{"formula": "isolated system of one neutral calcium atom and one neutral gold atom", "case": "lowest-energy state found, with respect to the isolated atoms", "xc": "scalar-relativistic LDA", "remark": "not checked against measurements", "pair interaction energy at an interatomic distance of 2.2 Å [eV]": -2.644}
{"formula": "amorphous GaZnO_x (Ga/Zn = 5/1)", "case": "Ga atom (neighbours O at 1.81, 1.82 and 1.84 Å; H at 1.56 Å; nearest metal Ga at 2.81 Å; 1.56 Å from the defect) at an O vacancy holding two H (charge +2; as one H on metal and a hydroxyl; the missing O was bonded to 3 Ga; nearest metals Ga at 1.8 Å, Ga at 1.9 Å, Ga at 2.2 Å, Ga at 3.4 Å and Ga at 3.7 Å)", "xc": "LAK ΔSCF on r2SCAN geometries", "remark": "not checked against measurements; a learned potential made the glass; without the cell's charged background, about 0.2 eV higher per unit of positive charge", "EB(Ga 2p) − ⟨EB(Ga 2p, defect-free film)⟩ [eV]": 0.43}
{"formula": "dissociative attachment (e + IrF → Ir⁻ + F, gas phase)", "xc": "B2GP-PLYP-D3(BJ)//ωB97X-D3(BJ)", "remark": "not checked against measurements; includes a large, rough spin-orbit shift", "thermodynamic threshold (T = 0 K) [eV]": 2.49}
{"formula": "amorphous GaZnO_x (Ga/Zn = 2/1)", "case": "Zn atom (neighbours O at 1.86, 1.86 and 1.92 Å; H at 1.68 Å; nearest metal Zn at 3.08 Å; 1.68 Å from the defect) at interstitial H (charge 0; as H on metal; nearest metals Zn at 1.7 Å, Zn at 2.8 Å, Ga at 3.2 Å, Ga at 3.3 Å and Ga at 3.4 Å)", "xc": "HSE06 on r2SCAN geometries", "remark": "a learned potential made the glass; the isotropic part lacks core polarization; this form is never the stable one in HSE06", "contact hyperfine coupling to the Zn-67 nucleus [MHz]": -75.0, "⁶⁷Zn HFC tensor principal value of least magnitude [MHz]": -43.0, "intermediate-magnitude principal value of the ⁶⁷Zn hyperfine tensor [MHz]": -85.0, "largest-magnitude ⁶⁷Zn A-tensor principal component [MHz]": -98.0}
{"formula": "beta-Si3N4", "case": "Mn_Si, q = -2, S = 5/2, without phonon–carrier scattering, orientational average", "xc": "r2SCAN + T-matrix and Boltzmann transport", "remark": "this method missed its lab check on dopants that give free carriers; the defect's scattering is probably a little low; leaves out scattering by the defect's spin or reorientation; may not be converged in the phonon mesh; this method makes the pure crystal's conductivity far too high", "lattice thermal conductivity κL (300 K, 1e17 defects/cm³) [W/m-K]": 204, "300 K lattice thermal conductivity at a defect density of 1E18 cm-3 [W/m-K]": 196, "lattice thermal conductivity (LTC) with 1 × 10^19 defects/cm^3 at T = 300 K [W/m-K]": 153, "lattice thermal conductivity at 300 K for a defect concentration of 1 × 10²⁰ cm⁻³ [W/m-K]": 73.5}
{"formula": "H-Si(100) surface (2×1, 1 H on each dimer atom)", "case": "etch step (*Si)2(*SiH)SiH + HCl(g) → (*Si)(*SiH)SiHCl + *SiH (HCl breaking the Si-Si back bond; biaxially strained by +2%), computational cell spanning 1.23 nm² in the surface plane", "xc": "r2SCAN+rVV10", "Si-Cl distance at the transition state (a bond that the reaction forms) [Å]": 2.98, "Si-H distance at the transition state (a bond that the reaction forms) [Å]": 1.69, "chlorine–hydrogen separation in the transition state for the bond that breaks [Å]": 1.93, "scissile Si–Si bond length in the transition-state geometry [Å]": 2.76, "TS imag. freq. (lower limit) [1/cm]": 428}
{"formula": "nitrogen outdiffusion at the platinum (111) surface", "case": "2.1 at./nm² of N, subsurface-to-surface migration between the most stable sites, starting depth up to 2.15 Å", "xc": "BEEF-vdW + harmonic transition-state theory on rescaled rev-vdW-DF2 geometries and vibrations", "log₁₀(k/s⁻¹) at 200 °C": 11.3, "log₁₀(k/s⁻¹) at 300 °C": 11.6, "log₁₀(k/s⁻¹) at 400 °C": 11.8}
{"formula": "amorphous In-Ga oxide (In:Ga = 1:2)", "case": "108 O atoms, defect-free, quenched sample 2", "xc": "r2SCAN with semicore states", "remark": "such values missed their lab check; a learned potential made the glass", "mean absolute ¹⁷O quadrupolar coupling constant C_Q over all sites [MHz]": 4.49, "average absolute nuclear quadrupole coupling constant (C_Q) of ¹⁷O for the 82 sites with 3-fold metal coordination [MHz]": 5.10, "average absolute nuclear quadrupole coupling constant (C_Q) of ¹⁷O for the 24 sites with 4-fold metal coordination [MHz]": 2.33}